Computed values

* pristine α-Al2O3(1-102), surface Al atom (bonded to 5 O, and to S of the adsorbate; level with the adsorbate-free surface's top heavy atom) beside reacted H2S (split into SH (on Al) and H (on O)), adsorption density 0.82 nm⁻²: r2SCAN+rVV10 (remark: other products may be lower) shortest Al–O bond 1.78 Å, length of the longest aluminum–oxygen bond 2.22 Å, aluminum–sulfur bond distance to the adsorbate 2.31 Å